Calculated properties

formula; symmetry; functional; average nearest-neighbor distance around Au (CN = 8) [Å]
Ag5AuCa2Ga4; Immm; r²SCAN; 2.809